DFT results

1. interface between tungsten mononitride and α-Ga<sub>2</sub>O<sub>3</sub>(0001): r²SCAN interface energy -1.33 J/m²
2. monolayer SnS on HfN(100): r²SCAN+rVV10 with HSE06 band edges (remark: the sheet didn't stay whole; this method failed a lab check: a barrier's change between two contacts, against spectra) electron barrier 0.783 eV, hole barrier 1.355 eV